With DFT-PBEsol, we obtain for a gold-on-silver substitution (AuAg) (site 1 of 2) in BaAgO<sub>2</sub> in P4/mmm (12.5% Au) a theoretical HOMO-LUMO energy gap ΔE<sub>HL</sub> of 0.000 eV. Calculations on a neutral silicon-on-carbon antisite (SiC) in GeSiCSn in I2<sub>1</sub>2<sub>1</sub>2<sub>1</sub> (32-atom cell) with N12 yield a theoretical HOMO-LUMO energy gap ΔE<sub>HL</sub> of 0.031 eV. With DFT-HSE06, we obtain for a phosphorus-on-molybdenum substitution (PMo) in MoO<sub>3</sub>-II (6.25% P) a theoretical HOMO-LUMO energy gap ΔE<sub>HL</sub> of 2.266 eV, a total spin magnetic moment of the cell of 1 μB and a max. atomic spin moment m<sub>s</sub> of 0.646 μB. With DFT (LDA), we obtain for a neutral As vacancy (site 3 of 4) in Ga2AlAs3 in R3 (48-atom cell) a theoretical HOMO-LUMO energy gap ΔE<sub>HL</sub> of 0.000 eV. Calculations on an antimony-on-selenium substitution (SbSe) in Cd<sub>3</sub>ZnS<sub>2</sub>Se<sub>2</sub> in Cmm2 (1 in 8) with r2SCAN0 yield a theoretical HOMO-LUMO energy gap ΔE<sub>HL</sub> of 1.688 eV, a total spin magnetic moment of the cell of 1 μB and a max. atomic spin moment m<sub>s</sub> of 0.292 μB. With DFT-r2SCAN, we obtain for an arsenic-on-selenium substitution (AsSe) in MgAl<sub>2</sub>Se<sub>4</sub> in P-42m (1 in 16) a theoretical HOMO-LUMO energy gap ΔE<sub>HL</sub> of 1.093 eV. Calculations on a sodium-on-tantalum substitution (NaTa) in Ta<sub>2</sub>O<sub>5</sub> in Cmmm (1 in 8) with DFT-HSE06 (remark: doubtful) yield a theoretical HOMO-LUMO energy gap ΔE<sub>HL</sub> of 1.027 eV and a total spin magnetic moment of the cell of 2 μB. Calculations on a gold-on-mercury substitution (AuHg) (site 3 of 4) in CdHg<sub>2</sub>Te<sub>3</sub> in P3m1 (1 in 12) with DFT-HSE06 yield a theoretical HOMO-LUMO energy gap ΔE<sub>HL</sub> of 0.000 eV. Calculations on Hg substituting for Tl in GdTlSe2 in R-3m (1 in 7) with HLE17 yield a theoretical HOMO-LUMO energy gap ΔE<sub>HL</sub> of 0.000 eV. With DFT-r2SCAN, we obtain for In<sub>4</sub>AlAsSb<sub>4</sub> in P1 a theoretical HOMO-LUMO energy gap ΔE<sub>HL</sub> of 0.199 eV. With DFT-HSE06, we obtain for a neutral Ga interstitial in Ba3Ru4Ga4 in I-42m (33-atom cell) a theoretical HOMO-LUMO energy gap ΔE<sub>HL</sub> of 0.000 eV. Calculations on Tl substituting for Pb (7-fold site) in CsK3Mg2Pb2 in Pm (25% Tl) with DFT-HSE06 yield a theoretical HOMO-LUMO energy gap ΔE<sub>HL</sub> of 0.000 eV. With r2SCAN+rVV10, we obtain for Pb substituting for Te (next to 3 As) in Ge2As2Te5 in P-3m1 (5% Pb) a theoretical HOMO-LUMO energy gap ΔE<sub>HL</sub> of 0.000 eV. Calculations on a ruthenium-on-tin substitution (RuSn) in Cu3Au-type Pd<sub>3</sub>Sn (1 in 8) with MS1 (remark: doubtful: the moment doesn't fit the electron count, so bands are partly filled on this k-mesh) yield a theoretical HOMO-LUMO energy gap ΔE<sub>HL</sub> of 0.000 eV. Calculations on a platinum-on-tungsten substitution (PtW) in SrWO<sub>4</sub> in C2/c (1 in 4) with DFT-HSE06 yield a theoretical HOMO-LUMO energy gap ΔE<sub>HL</sub> of 1.657 eV, a total spin magnetic moment of the cell of 2 μB and a max. atomic spin moment m<sub>s</sub> of 0.591 μB. Calculations on a sulfur-on-nitrogen substitution (SN) (site 1 of 3) in SrMg<sub>2</sub>CrN<sub>4</sub> in Pmn2<sub>1</sub> (1 in 16) with MGGAC yield a theoretical HOMO-LUMO energy gap ΔE<sub>HL</sub> of 0.653 eV. With BEEF-vdW, we obtain for a selenium-on-arsenic substitution (SeAs) (site 3 of 4) in InGa<sub>5</sub>N<sub>2</sub>As<sub>4</sub> in Pm (1 in 8) a theoretical HOMO-LUMO energy gap ΔE<sub>HL</sub> of 0.000 eV. Calculations on a neutral zinc-on-magnesium antisite (ZnMg) in Sr<sub>2</sub>MgZnBi<sub>4</sub> in C2 (32-atom cell) with r2SCAN+rVV10 yield a theoretical HOMO-LUMO energy gap ΔE<sub>HL</sub> of 0.000 eV. With DFT-PBEsol, we obtain for As substituting for O (next to 2 Cd and 2 Zn) in CdZn4O5 in Imm2 (1 in 15) a theoretical HOMO-LUMO energy gap ΔE<sub>HL</sub> of 0.000 eV. With r2SCAN+rVV10, we obtain for a lead-on-indium substitution (PbIn) (6-fold site) in CsIn<sub>3</sub> in F222 (1 in 18) a theoretical HOMO-LUMO energy gap ΔE<sub>HL</sub> of 0.000 eV. With DFT-PBEsol, we obtain for a germanium-on-oxygen substitution (Ge<sub>O</sub>) (site 4 of 5) in InVO<sub>4</sub>-I (1 in 16) a theoretical HOMO-LUMO energy gap ΔE<sub>HL</sub> of 0.124 eV. Calculations on a neutral nitrogen monovacancy (VN) (site 3 of 5) in In<sub>6</sub>N<sub>5</sub>As in P3m1 (36-atom cell) with DFT-PBEsol yield a theoretical HOMO-LUMO energy gap ΔE<sub>HL</sub> of 0.000 eV. With DFT-HSE06, we obtain for the neutral phosphorus self-interstitial (P<sub>i</sub>) in In<sub>3</sub>P<sub>2</sub>Sb in P3m1 (48-atom cell) a theoretical HOMO-LUMO energy gap ΔE<sub>HL</sub> of 0.000 eV. Calculations on a neutral boron monovacancy (VB) (site 5 of 7) in B<sub>7</sub>P<sub>4</sub>AsSb<sub>2</sub> in Cm (28-atom cell) with DFT-HSE06 yield a theoretical HOMO-LUMO energy gap ΔE<sub>HL</sub> of 0.000 eV. With AK13, we obtain for an iridium-on-copper substitution (IrCu) in stannite Cu<sub>2</sub>HgSiTe<sub>4</sub> (1 in 8) (remark: doubtful: the moment doesn't fit the electron count, so bands are partly filled on this k-mesh) a theoretical HOMO-LUMO energy gap ΔE<sub>HL</sub> of 0.000 eV. With DFT-HSE06, we obtain for a neutral silicon monovacancy (VSi) (9-fold site) in Ti<sub>3</sub>Ni<sub>4</sub>Si<sub>4</sub> in C2/m (33-atom cell) a theoretical HOMO-LUMO energy gap ΔE<sub>HL</sub> of 0.000 eV. With BEEF-vdW, we obtain for Ag<sub>3</sub>Hg<sub>2</sub>In<sub>3</sub>Te<sub>8</sub> in P-4 a theoretical HOMO-LUMO energy gap ΔE<sub>HL</sub> of 0.070 eV. With DFT-r2SCAN, we obtain for molybdenum at a substitutional site (MoGe) (site 2 of 2) in 4H-Ge in P6<sub>3</sub>/mmc (1 in 32) a theoretical HOMO-LUMO energy gap ΔE<sub>HL</sub> of 0.165 eV. Calculations on a germanium-on-arsenic substitution (GeAs) (site 2 of 2) in In<sub>4</sub>P<sub>2</sub>AsSb in Cm (1 in 6) with DFT-HSE06 yield a theoretical HOMO-LUMO energy gap ΔE<sub>HL</sub> of 0.000 eV. Calculations on a neutral tin monovacancy (VSn) (site 2 of 2) in Zr<sub>2</sub>Sn<sub>3</sub>S<sub>10</sub> in P-3m1 (45-atom cell) with r2SCAN+D3(BJ) yield a theoretical HOMO-LUMO energy gap ΔE<sub>HL</sub> of 0.152 eV. Calculations on Sb substituting for P (site 4 of 5) in In5GaP5As in P3m1 (1 in 20) with DFT-PBEsol yield a theoretical HOMO-LUMO energy gap ΔE<sub>HL</sub> of 0.016 eV. With BLYP, we obtain for a gallium-on-zinc substitution (GaZn) in Mg<sub>2</sub>HgZnTe<sub>4</sub> in P-4m2 (1 in 4) a theoretical HOMO-LUMO energy gap ΔE<sub>HL</sub> of 0.000 eV.